| crystal | system | theory | remark | TS Bader partial charge on the reacting In atom [e] | TS Bader partial charge on the reacting Zn atom [e] | TS Bader partial charge on the reacting O atom [e] | TS Bader partial charge on the reacting F atom [e] | TS Bader partial charge on the reacting H atom [e] |
|---|---|---|---|---|---|---|---|---|
| a-InGaZnO4 with 6.9 OH/nm² | etch step *In + *OH + HF(g) → *In-F + H2O(g) (HF turning OH into H2O, with its F going to In), 1.16 nm² slab cell | r2SCAN+rVV10 | one patch of a glass that a learned potential made; the saddle covers only a later part of the step; the surface is metastable, as it has a lower form | 2.00 | 1.33 | -1.26 | -0.82 | 0.66 |